DFT results

When interstitial H at the interface between SiO$_{2}$ and Si$_{0.75}$Ge$_{0.25}$(110) strained to the Si lattice (Si$_{0.75}$Ge$_{0.25}$, 0.2 Å from interface 1, bonding to Si: 1 at charge +1, 1 at charge -1) is calculated with HSE06 (remark: one site in one model), the net spin magnetic moment in charge state +1 is 0.00 μ_B, the length of the shortest bond formed by the H atom, with Si, charge state +1 is 1.478 angstrom and the atomic charge of H in the intrinsic atomic orbital basis, charge state +1 is -0.08 e.
When a missing oxygen atom near the interface of o-HfO$_{2}$(100) on a-SiO$_{2}$ (0.3 Å into orthorhombic HfO$_{2}$ from interface 1, site bonded to 2 Hf + 1 Si) is calculated with HSE06 (remark: one site in one model), the net spin magnetic moment in charge state +1 is 1 μ_B, the R$_{min}$(Hf-Hf) across the vacancy (charge +1) is 3.97 angstrom and the Hirshfeld spin population of the most spin-polarized atom, Si, charge state +1 is 0.57 μ_B.